DyCuPb (P4/nmm)
functional: PBEsol
density of states within about 0.4 eV of the Fermi level: 2.342 states/eV per atom
spin polarisation near the Fermi level: -74.47 %
largest spin moment on one atom: 4.691 μB
energy relative to the F-43m order: 387.6 meV/atom

AlGaB4 (Fmm2)
functional: PBEsol
density of states within about 0.4 eV of the Fermi level: 0.139 states/eV per atom
energy relative to the Immm order: -4.937 meV/atom

Ta3Nb4Co6 (R-3m), ε_biax = -0.75% in the (0001) plane
functional: r2SCAN
density of states within about 0.4 eV of the Fermi level: 0.978 states/eV per atom
energy relative to the unstrained cell: 2.313 meV/atom
mean in-plane stress, positive in tension: -3.138 GPa

V2CrIr9 (P4/mmm)
functional: optB88-vdW
density of states within about 0.4 eV of the Fermi level: 0.756 states/eV per atom
spin polarisation near the Fermi level: 24.45 %
largest spin moment on one atom: 1.733 μB